{"formula": "gaseous tetraethoxysilane (Si(OEt)4)", "case": "Si atom (bonded to 4 O), gas phase, single molecule", "xc": "r2SCAN+rVV10", "shortest bond length Si-O [Å]": 1.62, "longest bond length Si-O [Å]": 1.63}
{"formula": "gaseous B(OiPr)", "case": "name: isopropoxoboron", "xc": "ωB97X-D3(BJ)", "B-O distance [Å]": 1.282}
{"formula": "Si dangling-bond defect with one Si-O and two Si-Si back bonds near the interface between the HfO2/SiO2 gate dielectric and Si(001) (model 2)", "case": "0.5 Å into the Si from interface 1, the upper (001) face of Si against SiO2, total charge +1, reaction: Si-H + H in a bond of the channel → bare Si + H2", "xc": "HSE06", "remark": "one path at one site in one model; this method missed its lab check", "energy of the initial state relative to the neutral dangling bond alone, H2 in the gas and a hole at the valence edge of Si [eV]": -0.72, "energy of the transition state relative to the neutral dangling bond alone, H2 in the gas and a hole at the valence edge of Si [eV]": 0.45, "energy of the final state relative to the neutral dangling bond alone, H2 in the gas and a hole at the valence edge of Si [eV]": -0.31}
{"formula": "baddeleyite-type hafnium dioxide", "case": "H_{i}, ground-state structure at each charge state q", "xc": "DD-r2SCAN", "remark": "not checked against measurements", "lowest principal value of the elastic dipole (positive if it expands the crystal) (charge +1, Fermi level at the valence band top) [eV]": -2.6, "middle principal value of the elastic dipole (positive if it expands the crystal) (charge +1, Fermi level at the valence band top) [eV]": 0.2, "highest principal value of the elastic dipole (positive if it expands the crystal) (charge +1, Fermi level at the valence band top) [eV]": 5.4}
{"formula": "platinum", "sg": "Fm-3m", "case": "O–vacancy complex, equilibrated vacancies, P_H2O = P_H2 = 1 bar, provided no compound phase forms", "xc": "PBEsol on rescaled r2SCAN geometries", "remark": "not checked against measurements; run without spin, though r2SCAN would give the crystal moments", "log10 of the solubility in O atoms per host atom (100 °C)": -52.3, "log10 of the solubility in O atoms per host atom (400 °C)": -29.6, "log10 of the solubility in O atoms per host atom (800 °C)": -18.8}
{"formula": "process e⁻ + ZnF(OH) → ZnF⁻ + OH (DEA, gas phase)", "xc": "B2GP-PLYP-D3(BJ)//ωB97X-D3(BJ)", "remark": "not checked against measurements", "thermochemical threshold energy at 0 K [eV]": 2.20}
{"formula": "formation of [Zn(C5H8NO2)(H2O)4]⁺ from [Zn(H2O)6]²⁺ and C5H8NO2⁻ with release of 2 H2O in aqueous solution", "case": "ligand, in any protonation state: L-prolinate", "xc": "ωB97M-V/SMD//B3LYP-D4 with no outer waters", "remark": "this method missed its lab check; the method's mean absolute error on like measurements is 8.1 log units", "log10 of the binding constant at 25 °C": 12.6, "standard Gibbs energy of reaction at 25 °C [kJ/mol]": -71.9}
{"formula": "antipolar Pbca phase of HfO2 with 18.8% Ti substitution on the cation sublattice", "case": "unstressed, disorder represented by a single Hf26Ti6O64 quasirandom cell", "xc": "HSE06 on r2SCAN+rVV10 geometries", "remark": "not checked against measurements", "computed band gap (counting any defect levels) [eV]": 4.30}